DFT results

compound	case	functional	remark	result
amorphous InGaZnO4	O atom (bonded to 2 Ga and 1 Zn; to 1 In, 2 Ga and 1 Zn without the defect; 3.03 Å from the defect) at an O vacancy holding two H (charge +2; as one H on metal and a hydroxyl; the missing O was bonded to 2 In and 1 Zn; nearest metals In at 2.0 Å, In at 2.3 Å, Zn at 2.7 Å, Ga at 3.4 Å and Ga at 3.6 Å)	r2SCAN	such values missed their lab check; a learned potential made the glass; the structure isn't a minimum in HSE06	¹⁷O quadrupole coupling C_Q (eQV_zz/h) 4.69 MHz; asymmetry parameter of the nuclear quadrupole interaction 0.86
amorphous In-Ga-Zn oxide (In:Ga:Zn = 4:2:3)	O atom (bonded to 1 Ga and 3 Zn; 3.21 Å from the defect) at interstitial H (charge -1; as H on metal; nearest metals In at 1.9 Å, Ga at 2.0 Å, Ga at 2.1 Å, Ga at 2.8 Å and Zn at 3.4 Å)	HSE06 on r2SCAN geometries	such values missed their lab check; a learned potential made the glass; usually not the lowest form at this charge	¹⁷O quadrupole coupling C_Q (eQV_zz/h) 2.39 MHz
amorphous In-Ga-Zn oxide (In:Ga:Zn = 2:1:1)	O atom (bonded to 3 In and 1 Ga; to 2 In, 1 Ga and 1 Zn without the defect; 3.74 Å from the defect) at an O vacancy holding one H (charge -1; as H on metal; the missing O was bonded to 1 In, 1 Ga and 1 Zn; nearest metals Zn at 1.9 Å, In at 2.2 Å, Ga at 2.4 Å, Ga at 3.0 Å and Ga at 3.4 Å)	r2SCAN	such values missed their lab check; a learned potential made the glass; metals trap two of the electrons, and in HSE06 such forms are almost never as stable as charge +1; includes a lasting rearrangement of the glass	¹⁷O quadrupole coupling C_Q (eQV_zz/h) 4.50 MHz; asymmetry parameter of the nuclear quadrupole interaction 0.60